crystal & symmetry & case & functional & outer atoms move out from slab middle (O) [Å] \\
\hline
(221)-oriented B3LaMgO7 surface & Cmme & outermost layer half a layer of O, subsurface B & r²SCAN & -0.06 \\